DFT results

We ran Boltzmann equation in the hybrid HSE06 on Cu₃O₄ (space group P4/m) (temperature: 300) and found that its mean fractional phonon linewidth ⟨Γ/ω⟩ at T = 300 K from HSE06 is 0.8 % and its wave-like tunneling fraction of κL at 300 K from the Boltzmann transport equation with HSE06 is 0.27 %.
When B9C2N9 (space group P1) is calculated with rev-vdW-DF2, the net magnetic moment μ is 0.00 μ_B/atom.
We ran DFT-r2SCAN on Al₂GeO₅ (space group Pnma) and found that its average volume per atom is 11.0 A^3/atom.
When the (10-11) surface of Cu5Al9TiS20 (space group R-3m) is calculated with DFT-r2SCAN, the surface energy σ is 0.56 J/m^2.
We ran r²SCAN+rVV10 on Bi₂Sb (space group P-3m1) and found that its plasma frequency along the a axis is 10.67 eV, its plasma energy along the b direction is 10.67 eV, its unscreened plasma frequency along c is 10.67 eV and its ħω_p (largest principal component) is 10.67 eV.
We ran r²SCAN+rVV10 with independent particles and HSE06's gap on Ga₂As₂HBr (space group R3m) and found that its spread in the absorption edge across light polarizations is 1.39 eV, its independent-particle electronic dielectric constant is 7.06, its maximum theoretical power conversion efficiency (PCE) of a solar absorber layer 500 nm thick is 23.5 % and its absorption coefficient at 589 nm is 1.77 per μm.
When Ba₂Sr₂Bi₃SnO₁₂ (space group R-3) is calculated with r²SCAN+rVV10, the ρ is 7.50 g/cc, the cohesive energy Ec is 4.84 eV atom⁻¹ and the density of states at the Fermi level is 0.169 per eV per atom.
When LiMg11HgAu5Al6O24 (space group P-1) is calculated with r²SCAN with independent particles and HSE06's gap, where absorption reaches 1 per μm, the E(α = 1 μm⁻¹) is 2.50 eV.
When K₄ZnMnV₄O₁₄ (space group P4₂/m) is calculated with r²SCAN+U (remark: the magnetic order is undecided), the largest atomic magnetic moment is 4.02 μ_B, the spontaneous magnetization is 0.00 T and the energy gain of the FM state over the most stable alternative spin configuration is 0.0 meV per magnetic atom.
When Ni₅O₆ (space group C2/m) is calculated with r²SCAN+U (remark: the magnetic order is undecided), the net magnetic moment μ is 0.00 μ_B/atom.
When (OF2)(CF4) (space group Cmc21) is calculated with the Bethe-Salpeter equation for an X-ray absorption spectrum (on r²SCAN's bands), the σ_abs at the first O K-edge XAS peak (BSE) is 10.62 Mb.
When Mg17HgSi9 (space group P31m) is calculated with DFT-r2SCAN, the compression modulus is 58 GPa.
When FeTiN₂ (space group R-3m) is calculated with DFT-r2SCAN, the formation energy from the elements is -1.00 eV atom⁻¹.
We ran MPB, on r²SCAN+rVV10 with the gap of HSE06 on MoB₂S₄ (space group P3m1) and found that its minimum pitch between two waveguides at 1310 nm is 956 nm.
We ran DFT-r2SCAN on Mg₂TiB₆ (space group P6/mmm) and found that its compression modulus is 180 GPa.
We ran DFT-r2SCAN on ordered CaHf₁.₅Ti₁.₅O₇ (space group C2/c) and found that its ρ is 6.42 g/cc, its formation energy ΔEcp relative to the most competing phases is 19 meV/atom and its cohesive energy Ec is 7.07 eV atom⁻¹.
We ran Boltzmann equation in r²SCAN+rVV10 on BaCd₂Sb₂ (space group Pnma) (temperature: 300) and found that its mean κ_lat at T = 300 K obtained by solving the phonon Boltzmann equation with r2SCAN force constants is 0.74 W/(m K), its lattice thermal conductivity along the least conductive direction at 300 K (BTE, r2SCAN) is 0.53 W/(m K), its r2SCAN Boltzmann-transport lattice thermal conductivity anisotropy (highest/lowest direction) at 300 K is 2.05, its mean relative phonon linewidth at 300 K (BTE, r2SCAN) is 3.86 % and its coherence fraction κC/(κP + κC) at 300 K from r2SCAN BTE calculations is 18.75 %.
We ran Boltzmann equation in r²SCAN on Rb₂CuNbTe₄ (space group Pca2₁) (temperature: 300) and found that its mean relative phonon linewidth at 300 K (BTE, r2SCAN) is 9.43 %.
When Nb₂MoO₈ (space group Cmm2) (spin-paired calculation) is calculated with r²SCAN+rVV10, the average volume per atom is 11.9 A^3/atom.
When Dy₆Ga₃Sn₇ (space group P-6) is calculated with DFT-r2SCAN, the average volume per atom is 24.9 A^3/atom.
When ZnBeO₂ (space group P4₁2₁2) is calculated with DFT-HSE06, the computed lowest direct bandgap is 4.62 eV.
When Pb₂Re₂O₉ (space group I-4) is calculated with DFT-r2SCAN, the compression modulus is 9 GPa.
We ran DFT-r2SCAN on Ca₇Si₁₆O₃₉ (space group P-3) (remark: without LO-TO splitting) and found that its maximum zone-center phonon frequency (no LO-TO splitting) is 1242 cm^-1.
We ran r²SCAN+rVV10 on a (0001) slab of NaNbO₂ (space group P6₃/mmc) (remark: may be polar) and found that its surface energy σ is 2.10 J/m^2.